Simulation summary

HSE06 with spin–orbit coupling predicts that the junction between AlN and GaN grown on Al0.125Ga0.875N(0001) (remark: this method failed a lab check: barrier for holes) has a ΔE_v (first layer relative to the second layer) of -0.538 eV. When the interface of AlN with GaN (wurtzite) is measured, the valence band offset is 0.7 eV (in size). a dielectric-dependent hybrid with spin–orbit coupling gives β-Al1.5In0.25Ga0.25O3/β-Al0.5Ga1.5O3 on β-Ga2O3(010) (remark: this method failed a lab check: barrier for holes) a ΔE_v (first layer relative to the second layer) of -0.280 eV. a dielectric-dependent hybrid with spin–orbit coupling predicts that the junction between KNb0.25Sb0.75O3 and K0.5Ag0.5NbO3 grown on KNb0.25Sb0.75O3(001) has a ΔE_v (first layer relative to the second layer) of -0.700 eV, a theoretical band gap E_g of the first layer of 3.201 eV and a theoretical band gap E_g of the second layer of 2.712 eV. a dielectric-dependent hybrid with spin–orbit coupling predicts that the junction between BaZrO3 and Sr0.5Pb0.5Hf0.75Sn0.25O3 grown on LaInO3(001) has a ΔE_v (first layer relative to the second layer) of -0.924 eV, a theoretical band gap E_g of the first layer of 5.265 eV and a theoretical band gap E_g of the second layer of 4.449 eV. HSE06 with spin–orbit coupling gives the junction between In0.9375Ga0.0625As0.875Sb0.125 and Hg0.3125Cd0.5625Mg0.125Se grown on InP0.5Sb0.5(110) (remark: a layer has next to no gap) a ΔE_v (first layer relative to the second layer) of 0.771 eV, a theoretical band gap E_g of the first layer of -0.032 eV and a theoretical band gap E_g of the second layer of 0.906 eV. a dielectric-dependent hybrid with spin–orbit coupling predicts that the junction between SrZr0.5Sn0.5O3 and KTaO3 grown on KTaO3(001) has a ΔE_v (first layer relative to the second layer) of -0.416 eV, a theoretical band gap E_g of the first layer of 6.806 eV and a theoretical band gap E_g of the second layer of 3.775 eV. a dielectric-dependent hybrid with spin–orbit coupling predicts that the junction between β-Al0.75In0.25GaO3 and β-Al0.25Ga1.75O3 grown on β-Ga2O3(010) (remark: this method failed a lab check: barrier for holes) has a ΔE_v (first layer relative to the second layer) of -0.046 eV. a dielectric-dependent hybrid with spin–orbit coupling gives the junction between LaGa0.5Sc0.5O3 and KNbO3 grown on SrSnO3(001) a ΔE_v (first layer relative to the second layer) of -0.191 eV, a theoretical band gap E_g of the first layer of 6.402 eV and a theoretical band gap E_g of the second layer of 2.796 eV. a dielectric-dependent hybrid with spin–orbit coupling gives BiScO3/SrHf0.5Ge0.5O3 on BiScO3(001) a ΔE_v (first layer relative to the second layer) of 1.030 eV, a theoretical band gap E_g of the first layer of 3.488 eV and a theoretical band gap E_g of the second layer of 6.769 eV. a dielectric-dependent hybrid with spin–orbit coupling predicts that the junction between LaScO3 and Sr0.5Ca0.5ZrO3 grown on LaScO3(001) has a ΔE_v (first layer relative to the second layer) of 0.572 eV, a theoretical band gap E_g of the first layer of 6.168 eV and a theoretical band gap E_g of the second layer of 6.005 eV. a dielectric-dependent hybrid with spin–orbit coupling predicts that Ba0.5Ca0.5ZrO3/SrZr0.25Ti0.75O3 on NdScO3(001) has a ΔE_v (first layer relative to the second layer) of -0.597 eV, a theoretical band gap E_g of the first layer of 5.509 eV and a theoretical band gap E_g of the second layer of 3.669 eV. a dielectric-dependent hybrid with spin–orbit coupling gives LaAl0.25Sc0.75O3/KTaO3 on KTaO3(001) a ΔE_v (first layer relative to the second layer) of 0.087 eV, a theoretical band gap E_g of the first layer of 6.283 eV and a theoretical band gap E_g of the second layer of 3.775 eV.